Calculated properties

formula & symmetry & case & functional & remark & result \\
\hline
cubic dysprosium oxide (Dy$_{2}$O$_{3}$) & Ia-3 & chlorine interstitial defect (Cl$_\text{i}$) & DD-RSH-CAM & the guest may have taken a host atom's site & nearest-neighbour Cl–Dy distance, charge state 0 2.45 Å; nearest-neighbour Cl–Dy distance, charge state -1 2.44 Å \\
YPt2 & Fd-3m & r2SCAN structure & r2SCAN + SOC & - & ⟨v$_{F}$⟩ 4.52 ×10⁵ m/s \\